First-principles data

- AlH2(dmap) adsorbed on Al-terminated NiAl(100), dmap: 1-dimethylamino-2-propoxide: optB88-vdW//rev-vdW-DF2 (remark: the same calculation in rev-vdW-DF2 missed its lab check on binding energies) harmonic ΔG_ads at 200 °C, 10 Pa -1.78 eV, harmonic ΔG_ads at 300 °C, 10 Pa -1.48 eV, harmonic ΔG_ads at 400 °C, 10 Pa -1.18 eV